Simulation summary

Within r2SCAN+rVV10, the etch step (*O)2(*S)SiF + H2O(g) → (*O)(*S)SiF(OH) + *OH (H2O breaking the Si-O back bond; S in place of one of the site's O neighbours) on silanol-terminated alpha-cristobalite SiO2 (101) surface, 4.9 OH nm⁻², all single silanols (surface unit cell of 1.63 nm²) is found to have a Si-O distance at the transition state (a bond that the reaction forms) of 1.86 Å, a O-H distance at the transition state (a bond that the reaction forms) of 1.16 Å, a O-H distance at the transition state (a bond that the reaction breaks) of 1.27 Å, a Si-O distance at the transition state (a bond that the reaction breaks) of 1.82 Å and a lower bound on the transition state's imaginary frequency of 886 cm-1. An O atom (bonded to 2 In, 1 Ga and 1 Zn; 3.07 Å from the defect) at an O vacancy holding two H (charge +2; as one H on metal and a hydroxyl; the missing O was bonded to 1 In, 1 Ga and 1 Zn; nearest metals Zn at 1.9 Å, Ga at 2.0 Å, In at 2.5 Å, Ga at 2.7 Å and Ga at 3.1 Å) in amorphous InGaZnO4 was studied in DFT (r2SCAN) (remark: not checked against measurements; a learned potential made the glass; without the cell's charged background, about 0.2 eV higher per unit of positive charge; with the core hole its sign may differ), where its initial-state O 1s binding-energy shift (relative to its element's mean in the defect-free film) equals 0.18 eV and its initial-state O 1s binding-energy shift (relative to the same atom without the defect) equals 0.07 eV.